First-principles data

Q: What does r2SCAN give for Mg7Zn5 (C2/m)?
A: The states at the Fermi level is 0.28 per eV per atom.

Task: estimate the r2SCAN result for LaMn2AsN2 (P21/m).
Answer: states at the Fermi level 0.19 per eV per atom

Q: What does r2SCAN give for Y9Mg5Rh4 (P4/mmm)?
A: The states at the Fermi level is 0.62 per eV per atom.

Q: What does r2SCAN give for NbVSn (I4mm)?
A: The states at the Fermi level is 0.43 per eV per atom.

Q: What does r2SCAN+rVV10 give for Na3PtSb2 (Immm)?
A: The states at the Fermi level is 0.26 per eV per atom.

Q: What does r2SCAN give for Mg3TiCo2 (Fd-3m)?
A: The states at the Fermi level is 0.51 per eV per atom.

Task: estimate the r2SCAN result for BiNb6Te8 (P-3).
Answer: states at the Fermi level 0.43 per eV per atom

Q: What does r2SCAN+rVV10 give for Sr2HgBi2 (Cmc21)?
A: The states at the Fermi level is 0.004 per eV per atom.

Task: estimate the r2SCAN+rVV10 result for La2Pd2Bi (P4/mbm).
Answer: states at the Fermi level 0.71 per eV per atom

Q: What does r2SCAN give for YZrRhIr (P4mm)?
A: The states at the Fermi level is 0.71 per eV per atom.

Task: estimate the r2SCAN result for BaAuGa3 (I4mm).
Answer: states at the Fermi level 0.40 per eV per atom

Q: What does r2SCAN give for CuAuO2 (R-3m)?
A: The states at the Fermi level is 0.18 per eV per atom.